First-principles data

crystal	symmetry	method	result
Ba2La2O2Se2S	C2/m	PBEsol	Hill-averaged shear modulus G_H 24.17 GPa; aggregate Young's modulus Y (VRH) 62.12 GPa; highest zone-center phonon frequency of the computed cell 520.2 cm^-1; ΔE_mix vs. C2/m Ba2La2O2S3 and C2/m Ba2La2O2Se3 -14.43 meV per atom; ν_H 0.285; longitudinal wave velocity of the polycrystalline aggregate 3.831 km/s
TiZr2Pt	Ama2	PET-OMAD-S (machine-learned potential)	Hill-averaged shear modulus G_H 55.58 GPa; aggregate Young's modulus Y (VRH) 146.6 GPa; ν_H 0.319; longitudinal wave velocity of the polycrystalline aggregate 4.632 km/s; speed of sound (shear waves, polycrystal) 2.390 km/s; Θ_D (elastic) 303.2 K
Cs2NaAlBr6	Fm-3m	PBEsol	Hill-averaged shear modulus G_H 10.87 GPa; aggregate Young's modulus Y (VRH) 27.44 GPa; second-order elastic constant C11 36.93 GPa; second-order elastic constant C12 10.43 GPa; second-order elastic constant C44 9.52 GPa
GaAl5P3Bi3	Pmm2	r²SCAN	Hill-averaged shear modulus G_H 35.86 GPa; aggregate Young's modulus Y (VRH) 89.84 GPa; ν_H 0.253; longitudinal wave velocity of the polycrystalline aggregate 4.651 km/s; speed of sound (shear waves, polycrystal) 2.676 km/s; Θ_D (elastic) 300.4 K
BaMgBiF	P4/nmm	PET-MAD-S 1.6 (machine-learned potential)	Hill-averaged shear modulus G_H 21.74 GPa; aggregate Young's modulus Y (VRH) 54.59 GPa; second-order elastic constant C11 78.88 GPa; second-order elastic constant C12 13.17 GPa; second-order elastic constant C13 27.13 GPa; second-order elastic constant C33 46.62 GPa
Sr2Ag2CoO2S2	I4/mmm	MACE-MPA-0 (machine-learned potential)	Hill-averaged shear modulus G_H 30.53 GPa; aggregate Young's modulus Y (VRH) 77.67 GPa; second-order elastic constant C11 106.9 GPa; second-order elastic constant C12 55.35 GPa; second-order elastic constant C13 32.01 GPa; second-order elastic constant C33 74.70 GPa
In2SeBr6	I4/m	PBEsol	Hill-averaged shear modulus G_H 4.93 GPa; aggregate Young's modulus Y (VRH) 13.64 GPa; second-order elastic constant C11 33.69 GPa; second-order elastic constant C12 9.01 GPa; second-order elastic constant C13 15.38 GPa; second-order elastic constant C33 28.04 GPa
Li2Mg2AlGaO6	C2	PBEsol	Hill-averaged shear modulus G_H 114.4 GPa; aggregate Young's modulus Y (VRH) 274.0 GPa; ν_H 0.198; longitudinal wave velocity of the polycrystalline aggregate 8.605 km/s; speed of sound (shear waves, polycrystal) 5.283 km/s
Cu2GaAlS3Se	P1	PET-MAD-S 1.6 (machine-learned potential)	Hill-averaged shear modulus G_H 31.81 GPa; aggregate Young's modulus Y (VRH) 83.67 GPa; ν_H 0.315; longitudinal wave velocity of the polycrystalline aggregate 5.232 km/s; speed of sound (shear waves, polycrystal) 2.719 km/s; Θ_D (elastic) 338.1 K
Sc3InO4Cl2Br2	Fmm2	MACE-MPA-0+D3(BJ) (machine-learned potential)	Hill-averaged shear modulus G_H 25.16 GPa; aggregate Young's modulus Y (VRH) 60.07 GPa; highest zone-center phonon frequency of the computed cell 608.0 cm^-1; ΔE_mix vs. Pmm2 Sc2O2ClBr and Pmm2 In2O2ClBr 16.10 meV per atom; ν_H 0.194
Cu2InGaTe4	I-42m	PBEsol	Hill-averaged shear modulus G_H 22.94 GPa; aggregate Young's modulus Y (VRH) 60.22 GPa; second-order elastic constant C11 72.93 GPa; second-order elastic constant C12 43.56 GPa; second-order elastic constant C13 43.88 GPa; second-order elastic constant C33 72.87 GPa
potassium metagallate (KGaO2)	Pna2_1	PBEsol	Hill-averaged shear modulus G_H 28.76 GPa; aggregate Young's modulus Y (VRH) 75.13 GPa; ν_H 0.306; longitudinal wave velocity of the polycrystalline aggregate 5.181 km/s; speed of sound (shear waves, polycrystal) 2.739 km/s